First-principles data

[PBEsol] SiTaZr [P4/nmm, No. 129]: lowest ω_opt(Γ) (< 0 if imaginary) = 132.6 1/cm, e-ph resistivity at 300 K (I ∥ ab) = 12.31 μΩ-cm, ρc (phonon-limited, 300 K) = 35.66 μΩ-cm, λe-ph = 0.239, electronic MFP λe (T = 300 K) = 10.93 nm